At the GGA-PBEsol level, ordered CsSbS0.5TeSe0.5 (P1) (at the lattice parameters of Rb2Sb2STe2Se) (remark: doubtful) shows an orientationally averaged electronic relative permittivity ε_r,∞ of 8.023 and a long-wavelength index of refraction (isotropic average) of 2.832.